Simulation summary

| compound | symmetry | case | functional | remark | result | observed |
|---|---|---|---|---|---|---|
| Hg₃Zn₃S₂Se₄ | #156 | - | DFT-r2SCAN | without LO-TO splitting | highest phonon wavenumber at q = 0 (without LO–TO splitting) 315 cm-1 | - |
| Pt2Mo-type VNi₂ | #71 | shear strain of +1.5% between the [010] and [100] directions | DFT-PBEsol | - | density of states within about 0.2 eV of the Fermi energy 0.857 states/eV per atom; Fermi velocity averaged over the Fermi surface 3.492 10⁵ m/s; strain energy 1.139 meV atom⁻¹; shearing stress 2.202 GPa | - |
| BaPb₂Te₃ | #164 | ε_biax = +1% in the (0001) plane | GW (G0W0@HSE06) | - | calculated energy band gap 1.94 eV | - |
| Bi₄Ta₂O₁₁ | #2 | - | M05 | - | calculated min. direct gap 4.943 eV | - |
| InBi (indium bismuthide) | #136 | lattice fixed to that of InSb | DFT (LDA) | - | calculated energy band gap 0.00 eV | - |
| W₂RuPt₂Si₄ | #156 | - | DFT-PBEsol | - | cell volume per atom 16.3 Å^3/atom | - |
| C₂H₃AuClN | #11 | - | DD-PBE0 | - | calculated energy band gap 5.41 eV | - |
| wurtzite cadmium telluride | - | ε_biax = -1.6% in the (101̄0) plane | GLLB-SC | - | orientationally averaged effective hole mass (harmonic average) 0.251 m₀ | unstrained CdTe (zincblende, F-43m): hole mass = 0.75 m_e |
| Ni₃S | #12 | at 10 GPa | DFT-PBEsol | - | cell volume per atom 10.9 Å^3/atom | - |
| BaMg₃Ge₈O₂₀ | #6 | - | DFT-PBEsol | - | calculated min. direct gap 2.508 eV | - |
| Ag₉Pt | #47 | - | GFN1-xTB (tight binding) | - | Hill-averaged shear modulus GH 22.16 GPa; Hill Young's modulus EH 62.66 GPa; VRH Poisson's ratio 0.414; longitudinal wave velocity of the polycrystalline aggregate 3.816 km/s; transverse sound velocity vt of the polycrystalline aggregate 1.464 km/s; θD^el 186.2 K | - |
| ZnTlGaSe₂Te₂ | #5 | - | DFT-HSE06 | - | calculated min. direct gap 1.052 eV; orientationally averaged effective hole mass (harmonic average) 0.220 m₀ | - |
| CoZn₃ | #139 | lattice fixed to that of CoNi₃ | DFT (LDA) | - | density of states within about 0.2 eV of the Fermi energy 0.411 states/eV per atom; Fermi velocity averaged over the Fermi surface 5.335 10⁵ m/s; maximum site-projected spin moment 0.000 Bohr magnetons | - |
| LiPtSn | #216 | - | MACE-MPA-0 (machine-learned potential) | - | lowest zone-centre optic mode frequency (negative when imaginary) 137.4 cm-1 | - |
| PbVO₃ | #11 | ferromagnetic (010) sheets with alternating magnetization | DFT-HSE06 | doubtful: it includes the strain energy of another functional's geometry | energy relative to the ferromagnetically initialized configuration 6.90 meV per V atom | - |
| Ir₇Pt | #42 | -3% [001] uniaxial strain | DFT-r2SCAN | - | a 5.513 Å; cell length b 9.031 Å; lattice parameter c 9.190 Å; theoretical density 22.36 g/cm^3; mean nearest-neighbour (NN) spacing 2.673 Å; shortest center-to-vertex distance in the Pt coordination polyhedron 2.678 Å | - |